Calculated properties

r²SCAN+rVV10 gives a top Hf atom (originally bonded to 5 F and 1 O) carrying 3 Br (the surface has 3 F fewer) on am-HfO2 with 6.7 F per nm² of surface (simulation cell with a 1.19 nm² cross-section parallel to the surface) (remark: a state may be metastable; one patch of a glass that a learned potential made; the surface is metastable, as it has a lower form) a Bader charge of the Hf atom of 2.63 e, a net Bader charge of all ligands of -1.88 e, an outward relaxation of the Hf atom of 0.26 angstrom, a bond length from the Hf atom to its nearest bonded surface atom of 1.99 angstrom and a residual coordination number of the Hf atom to the surface of 4.
r²SCAN+rVV10 predicts that a top Hf atom (originally bonded to 6 F) carrying 3 Me2amd (the surface has 3 F fewer; Me2amd = N,N'-dimethylacetamidinate) on HfF4 (100) (simulation cell with a 1.52 nm² cross-section parallel to the surface) (remark: a state may be metastable) has a Bader charge of the Hf atom of 2.65 e, a net Bader charge of all ligands of -1.48 e, an outward relaxation of the Hf atom of 1.80 angstrom, a bond length from the Hf atom to its nearest bonded surface atom of 2.13 angstrom and a residual coordination number of the Hf atom to the surface of 2.
r²SCAN predicts that Hf incorporated on the Y sublattice in cubic yttria in Ia-3 (24d site, 6-fold O coordination, mean distance 2.28 Å) (remark: this charge state isn't settled) has a Q_Bader(Hf), q = +1 of 2.68 e and a Q_Bader(Hf), q = -1 of 1.80 e.
r²SCAN gives Hf incorporated on the Ba sublattice in tetragonal perovskite BTO (remark: the perfect host is probably unstable at 0 K) a Q_Bader(Hf), q = +2 of 2.68 e.
r²SCAN gives Hf on Ca's site in CaF2 in Fm-3m a Q_Bader(Hf), q = +2 of 2.97 e, a Q_Bader(Hf), q = +1 of 2.37 e, a Q_Bader(Hf), q = 0 of 1.78 e, a Q_Bader(Hf), q = -1 of 1.23 e and a Q_Bader(Hf), q = -2 of 0.64 e.
r²SCAN+rVV10 gives a top Hf atom (originally bonded to 6 F) carrying 3 CH3 (the surface has 3 F fewer) on a-HfF4 (simulation cell with a 1.39 nm² cross-section parallel to the surface) (remark: one site of one small amorphous model) a Bader charge of the Hf atom of 2.56 e, a net Bader charge of all ligands of -1.56 e, an outward relaxation of the Hf atom of 0.12 angstrom, a bond length from the Hf atom to its nearest bonded surface atom of 2.07 angstrom and a residual coordination number of the Hf atom to the surface of 3.
r²SCAN+rVV10 predicts that Hf incorporated on the In sublattice in indium antimonide has a Q_Bader(Hf), q = +1 of 1.62 e.
r²SCAN+rVV10 predicts that a top Hf atom (originally bonded to 6 O) carrying 2 hfac (the surface has 2 H on its O atoms) on clean monoclinic HfO2(-111) surface (simulation cell with a 1.31 nm² cross-section parallel to the surface) (remark: a state may be metastable) has a Bader charge of the Hf atom of 2.75 e, a net Bader charge of all ligands of -1.62 e, an outward relaxation of the Hf atom of 0.01 angstrom, a bond length from the Hf atom to its nearest bonded surface atom of 2.05 angstrom and a residual coordination number of the Hf atom to the surface of 5.
r²SCAN+rVV10 predicts that Hf incorporated on the Ge sublattice in cristobalite-like germanium diselenide in I-42d has a Q_Bader(Hf), q = 0 of 1.99 e and a Q_Bader(Hf), q = -2 of 2.00 e.
r²SCAN predicts that Hf on Ga's site in GaAl7N8 in Cm (an ordered alloy) has a Q_Bader(Hf), q = +1 of 2.34 e.
r²SCAN predicts that Hf incorporated on the B sublattice in boron nitride in F-43m has a Q_Bader(Hf), q = +1 of 2.28 e.
r²SCAN+rVV10 gives Hf on Mo's site in 2H-MoSe2 in P63/mmc (remark: this charge state isn't settled) a Q_Bader(Hf), q = 0 of 1.84 e.
r²SCAN gives Hf incorporated on the Si sublattice in zincblende silicon carbide a Q_Bader(Hf), q = 0 of 2.07 e.
r²SCAN gives Hf incorporated on the Ta sublattice in B-tantala a Q_Bader(Hf), q = +1 of 2.72 e and a Q_Bader(Hf), q = -1 of 2.74 e.
r²SCAN gives substitutional Hf in germanium a Q_Bader(Hf), q = 0 of 1.60 e and a Q_Bader(Hf), q = -1 of 1.48 e.